We ran BEEF-vdW on rescaled rev-vdW-DF2 geometries on the (112) slab of tetragonal MoSi2 with one Zr atom substituted at the Mo site 5.0 Å below its Si-terminated surface (remark: the same calculation in rev-vdW-DF2 missed its lab check on pure metals) and found that its substitution energy of Zr for Mo relative to bulk Zr and bulk Mo is 1.21 eV.
When an O atom (bonded to 1 In, 1 Ga and 1 Zn; 3.59 Å from the defect) at interstitial H (charge +1; as a hydroxyl; nearest metals Ga at 2.4 Å, Ga at 2.6 Å, In at 2.8 Å, Zn at 3.1 Å and In at 3.3 Å) in amorphous InGaZnO_x (In/Ga/Zn molar ratio 1/1/2) is calculated with r²SCAN (remark: such values missed their lab check; a learned potential made the glass), the ¹⁷O quadrupole coupling constant (C_Q) is 5.45 MHz and the η (EFG) is 0.24.
We ran r²SCAN on vacancy-mediated migration of Mo in Ta (space group No. 229) (substitutional on the Ta site, paired with V_Ta) and found that its net atomic charge of Mo from Bader analysis, lowest-energy state is -0.77 e, its μ(Mo) in the lowest-energy state is 0.0 Bohr magnetons, its relaxation volume in the lowest-energy state is -10.3 Å3 and its shortest Mo–Ta interatomic distance in the most stable configuration is 2.79 Å.
We ran RPBE//rev-vdW-DF2 on the reaction MoO2(HCl)N* → MoO2N* + HCl* on Mo/N-terminated β-Mo2N(001) (remark: only an estimate, as no saddle converged; further bonds break past the saddle; the top lies below the separated reactants or products) and found that its activation barrier relative to the adsorbed reactant is -0.02 eV.